Task: estimate the r²SCAN molecular dynamics result for one impact of a neutral 50 eV Ar atom on amorphous SiO2 (1.4 free OH nm⁻²) (polar angle 30° from the surface normal, flight line 1.65 Å from O 0.6 Å down from the top and 1.90 Å from Si 1.2 Å down from the top, slab temperature 0 K) (remark: one trajectory, not a mean; a learned potential made the glass).
Answer: largest depth attained by Ar along the inward normal from the uppermost host atom (negative above it) 5.39 Å, projectile–H distance of closest approach 2.90 Å, projectile–O distance of closest approach 1.70 Å, projectile–Si distance of closest approach 1.48 Å, energy of the most energetic O recoil in the target 5.62 eV and energy of the most energetic Si recoil in the target 7.12 eV